Simulation summary

According to PET-OMAD-S (machine-learned potential), As₄Ca₂In₂Sr in P1 (P1 order) has an E_f of -0.80 eV atom⁻¹. At the DFT (PBEsol) level, TiPbSe in P4/nmm (remark: without LO-TO splitting) shows a highest phonon wavenumber at q = 0 (without LO–TO splitting) of 262 cm-1. According to HSE06 hybrid DFT, SiTaZr in P-62m has a calculated Eg of 0.00 eV. According to r2SCAN+SOC, MnS₂ (manganese disulfide) in P6₃mc (spins up-down-up-down) has a total magnetic moment per atom of 0.00 μB per atom. At the HSE06 hybrid DFT level, Mo₄Ti₅ in P-3m1 (+2.4% biaxial strain in the (10-10) plane) shows a calculated Eg of 0.00 eV. According to HISS, MoP₂ (molybdenum diphosphide) in Cmc2₁ (at 12 GPa) has a mean density of states in a window of roughly ±0.2 eV centred on EF of 0.104 states/eV per atom. At the PET-OMat-S (machine-learned potential) level, Fe₆Ge₄Si₂Ti in P6/mmm (+1.5% uniaxial strain along [1-100]) shows an atomic volume of 12.9 Å3/atom. According to B3LYP, MgLi2SiS4 in C2 has a strong-absorption edge at α = 10 × 10⁴ cm⁻¹ of 5.757 eV, a 589 nm reflectivity of 12.31 %, a n at 589 nm of 2.081, a k at 589 nm of 0.000, a n at 193 nm of 3.091 and a k at 193 nm of 0.512. According to rev-vdW-DF2+SOC, CrIS in Pmmn has a total magnetic moment per atom of 1.00 μB per atom. According to HSE06 hybrid DFT, TiTaCo3Ag in R3m (on the lattice of TiTaCo3Cu) has a calculated Eg of 0.00 eV. At the HSE06 hybrid DFT level, InY₂Zn in Imm2 shows a mean density of states in a window of roughly ±0.2 eV centred on EF of 0.543 states/eV per atom and a mean carrier speed at the Fermi energy of 3.655 10⁵ m/s. At the HSE06+D3(BJ) level, C2H6Zn in P21/c (on the lattice of C2H6Hg) shows a calculated Eg of 5.37 eV. According to r2SCAN meta-GGA, orthorhombic tungsten(VI) oxide in Pbcn (-2% biaxial strain in the (001) plane) has a calculated min. direct gap of 2.046 eV. Experimentally, unstrained WO3 (P21/c) has a smallest direct gap of 3.5 eV (direct optical gap, photoelectrochemical). At the DFT (PBEsol) level, Ba2AuN in Cmcm (+1% biaxial strain in the (001) plane) shows a strain energy Es of 0.808 meV atom⁻¹ and a mean in-plane normal stress in the tension-positive convention of 0.584 GPa. According to PET-OMAD-S (machine-learned potential), Hf3MoC4 in I4/mmm has an atomic volume of 11.6 Å3/atom. According to OFR2, Al₄Ir₃Pt in Im-3m has a mean density of states in a window of roughly ±0.2 eV centred on EF of 0.533 states/eV per atom.